Formula	Symmetry	Theory	Bulk modulus B [GPa]
Ti4InGe7	I-4m2, no. 119	r2SCAN	114
BPSe4	I-4	r2SCAN	32
Ba2Ir3O10	C2/m, no. 12	r2SCAN	131
Ta4V3	P6/mmm, no. 191	r2SCAN	204
Zr2Rh2Ga3	C2/m, no. 12	r2SCAN	153
Ba7Al4Sb9	Pmmn, no. 59	r2SCAN+rVV10	35